First-principles data

Compound, Case, Method, Remark, Result
Ir(111) (clean surface), "ordered monolayer of the phosphonic acid C8H19O3P (R-PO(OH)2 → RPO3* + H2, R = octyl), coverage 4.49 molecules nm⁻², 2 per surface cell", rev-vdW-DF2, -, total number of gauche linkages in the tails 0 per cell; mean number of surface anchoring bonds 3 per molecule; average adsorbate–substrate bond length d(O–Ir) 2.06 Å
uncoated rutile-phase SnO2(110), "ordered monolayer of the thiol C11H24OS (R-SH → RS* + H*, R = 11-hydroxyundecyl, H* on a surface anion), coverage 3.11 molecules nm⁻², 2 per surface cell", rev-vdW-DF2, sensitive to the slab's thickness, total number of gauche linkages in the tails 0 per cell; mean number of surface anchoring bonds 1 per molecule; average adsorbate–substrate bond length d(S–Sn) 2.51 Å
Nb(110) (clean surface), "ordered monolayer of the amine C4H11N (R-NH2 → RNH2*, R = butyl), coverage 3.72 molecules nm⁻², 2 per surface cell", rev-vdW-DF2, -, total number of gauche linkages in the tails 0 per cell; mean number of surface anchoring bonds 1 per molecule; average adsorbate–substrate bond length d(N–Nb) 2.37 Å
unmodified NiAl (110) surface, "ordered monolayer of the alkyne C10H18 (R-C≡CH → RCC* + ½ H2, R = octyl), coverage 4.33 molecules nm⁻², 1 per surface cell", rev-vdW-DF2, -, total number of gauche linkages in the tails 0 per cell; mean number of surface anchoring bonds 6 per molecule; average adsorbate–substrate bond length d(C–Al) 2.05 Å; average adsorbate–substrate bond length d(C–Ni) 2.10 Å